Calculations on Li3PrPm2Te6 (lithium praseodymium promethium telluride) (space group C2/m) with r2SCAN+rVV10 yield a nearest neighbours (Li–Te) of 3.04 Å, a nearest neighbours (Pm–Te) of 3.14 Å and a nearest neighbours (Pr–Te) of 3.18 Å.
Calculations on Co7NiSi16 (cobalt nickel silicide) (space group Fm-3m) with r2SCAN yield a states at the Fermi level per eV per atom of its element (Co 3d) of 0.41, a states at the Fermi level per eV per atom of its element (Ni 3d) of 0.16 and a states at the Fermi level per eV per atom of its element (Si 3p) of 0.20.
Calculations on Ta4InAlC2 (space group P-6m2) with r2SCAN (remark: metallic, and in good metals electrons carry most of the heat) yield a bulk over shear modulus of 1.68, a longitudinal sound speed of 5.36 km/s, a transverse sound speed of 3.09 km/s, a mean sound speed of 3.43 km/s, a Debye temperature of 415 K and a minimum lattice thermal conductivity of 1.1 W/(m K).
With r2SCAN shifted to the HSE06 gap, we obtain for NdTaO4 (neodymium tantalate) (space group C2/c) (remark: 4f levels left out) an onset of direct absorption at 1 per μm of 5.94 eV, a calculated onset above band gap of 0.25 eV, an onset of direct absorption at 10 per μm of 6.25 eV, a direct absorption at 589 nm of 0.00 per μm and an efficiency of an ideal solar cell 0.5 μm thick by direct absorption of 0.0 %.
Calculations on RbNi4As3 (rubidium nickel arsenide) (space group P4/mmm) with r2SCAN yield a nearest neighbours (Ni–As) of 2.33 Å and a nearest neighbours (Rb–As) of 3.52 Å.
Calculations on intermetallic TiMo5 (space group C2/m) with r2SCAN yield a field gradient Vzz (Ti) of -0.56 ×10²¹ V/m², a field gradient's asymmetry (Ti) of 0.54, a quadrupole coupling size (Ti) of 3.34 MHz and a highest NQR line (Ti) of 0.693 MHz.
Calculations on C15H14N2O6 (space group P-1) with r2SCAN+rVV10 yield a calculated band gap of 2.13 eV.
With r2SCAN, we obtain for Mn2FeSi (space group Pmmm) an interband ε2 (0.5 eV) of 34, an interband ε2 (0.75 eV) of 50, an interband ε2 (1 eV) of 41, an interband ε2 (1.25 eV) of 41, an interband ε2 (1.5 eV) of 33 and an interband ε2 (2 eV) of 26.
Calculations on NiRhCm2O6 (space group P2_1/c) with r2SCAN+U yield a mean Bader basin volume (Ni) of 8.4 Å³, a mean Bader basin volume (Rh) of 10.8 Å³, a mean Bader basin volume (Cm) of 15.9 Å³ and a mean Bader basin volume (O) of 11.2 Å³.
Calculations on HfCo6Ge6 (hafnium cobalt germanide) (space group P6/mmm) with r2SCAN yield a resistivity times mean free path along worst axis of 32.2 ×10⁻¹⁶ Ω m².
With r2SCAN+rVV10, we obtain for C10H12F2O2S (space group P2_1) a mean electron effective mass of 2.80 m_e.
Calculations on half-Heusler PtErSb with r2SCAN shifted to the HSE06 gap yield a direct absorption at 589 nm of 25 per μm and an efficiency of an ideal solar cell 0.5 μm thick by direct absorption of 21.0 %.
With r2SCAN+rVV10, we obtain for NaCuScTe3 (sodium copper scandium telluride) (space group P2_1/m) an electrons per atom (filled shells, Cu 3d) of 9.7, a band centre from the Fermi level (filled shells, Cu 3d) of -2.48 eV, an electrons per atom (filled shells, Sc 3d) of 1.8, a band centre from the Fermi level (filled shells, Sc 3d) of -1.94 eV, an electrons per atom (filled shells, Te 5s) of 1.8 and a band centre from the Fermi level (filled shells, Te 5s) of -10.68 eV.
With r2SCAN, we obtain for Ca2Cu2Ge3 (calcium copper germanide) (space group Cmcm) a resistivity times mean free path along worst axis of 34.2 ×10⁻¹⁶ Ω m².
Calculations on CaMg6ZnO8 (calcium magnesium zinc oxide) (space group P4/mmm) with r2SCAN yield a shear modulus of 113 GPa, a Young's modulus of 275 GPa, a Poisson ratio of 0.21, a density of 3.93 g/cm³, a hydrostatic bulk modulus of 159 GPa and a universal anisotropy index of 0.10.
Calculations on NbCuZnIn (space group Pmmm) with r2SCAN yield a shear modulus of 70.3 GPa, a Young's modulus of 179 GPa, a Poisson ratio of 0.28, a density of 8.66 g/cm³, a hydrostatic bulk modulus of 134 GPa and a universal anisotropy index of 0.38.